Crystal & Space group & System & Functional & Remark & Result \\
\hline
Ru3Te4 & R-3m & - & r²SCAN+rVV10 & - & volume 23 A^3/atom \\
RuCo2Ni2Si10 & R3m & -2.4% biaxial strain in the (0001) plane & DFT-r2SCAN & - & lattice parameter a 3.684 Å; c 48.65 Å; D_calc 5.377 g/cm^3; mean nearest-neighbour (NN) spacing 2.277 Å; shortest center-to-vertex distance in the Ni coordination polyhedron 2.267 Å; maximum distance from Ni to its first-shell neighbors 2.401 Å \\
Zr2Fe2In & P4/mbm & - & DFT-PBEsol & - & D_calc 7.998 g/cm^3; mean nearest-neighbour (NN) spacing 2.539 Å; lattice parameter a 7.082 Å; c 3.386 Å; average distance from the Zr site to its 6 nearest neighbors 2.705 Å \\
C1 Ca2 Fe2 Pb2 & C2/m, #12 & -4.5% (001) biaxial strain & PET-OMAD-S (machine-learned potential) & - & volume 19 A^3/atom \\
Co1 Hf3 Ni2 Si3 & P3m1, #156 & - & MS1 & - & DOS near EF (about ±0.2 eV) 0.536 states/eV per atom \\
Si & Pm-3m, #221 & initial space group: Pm-3m & r²SCAN+rVV10 & - & DOS near EF (about ±0.4 eV) 0.406 states/eV per atom \\
Co2 Ni1 Pd1 & P4/nmm, #129 & in the unit cell of Co2PtPd & DFT-PBEsol & - & DOS near EF (about ±0.2 eV) 1.245 states/eV per atom; spin polarisation near the Fermi level -70.98 %; highest spin magnetic moment among all atomic sites 1.920 μ_B; element-resolved orbital moment for the most magnetic element 0.096 μ_B \\
Br4 Ge1 Li2 & I4/mmm, #139 & - & DFT-PBEsol & without LO-TO splitting & top zone-centre optical mode 370 1/cm \\